HfTa2O6 [P-3m1], (10-10) surface, 12.6 Å film by GGA-PBE → surface energy 0.42 J/m²
TiNbC2 [R-3m], (10-10) surface, 3.6 Å film by DFT-LDA (remark: doubtful: it includes the strain energy of another functional's geometry) → surface energy 3.43 J/m²
RuNiGeSi [P2_1/m], (001) surface, 12.9 Å film by GGA-PBE → surface energy 1.46 J/m²
hexagonal CdSe, (10-10) surface, 14.8 Å film by MACE-MPA-0 (machine-learned potential) → surface energy 0.24 J/m²
epsilon-TiO, (10-10) surface, 7.1 Å film by PET-OMat-S (machine-learned potential) → surface energy 1.53 J/m²
L10 PtZn, (110) surface, 6.1 Å film by MACE-MPA-0 (machine-learned potential) → surface energy 1.47 J/m²
WVO4 [Cmmm], (010) surface, 3.4 Å film by WC (remark: doubtful: it includes the strain energy of another functional's geometry) → surface energy 0.97 J/m²
Zn2SO [Cm], (010) surface, 10.4 Å film by GGA-PBE (remark: doubtful: it includes the strain energy of another functional's geometry) → surface energy 0.41 J/m²
Fe4Ni [C2/m], (100) surface, 11.6 Å film by MEAM (force field) → surface energy 2.30 J/m²
MnNi4 [I4/mmm], (110) surface, 5.1 Å film by GGA-PBEsol (remark: doubtful) → surface energy 2.93 J/m²
L21 MnCo2Ge, (110) surface, 4.0 Å film by GGA-PBEsol → surface energy 2.20 J/m²
rutile VO2 [P42/mnm], (001) surface, 4.3 Å film by DFT-LDA (remark: doubtful: it includes the strain energy of another functional's geometry) → surface energy 1.88 J/m²
ordered Ta0.5Nb0.5Sb [Imm2], (010) surface, 11.1 Å film by GGA-PBE (remark: doubtful: it includes the strain energy of another functional's geometry) → surface energy 1.66 J/m²
ordered Ti0.5Zr0.5N [P4/mmm], (110) surface, 4.4 Å film by PET-OMAD-S (machine-learned potential) → surface energy 1.33 J/m²
NbMo [Pm-3m], (110) surface, 11.4 Å film by PET-OMat-S (machine-learned potential) → surface energy 2.53 J/m²
half-Heusler ZrCoBi, (110) surface, 4.4 Å film by r²SCAN → surface energy 1.44 J/m²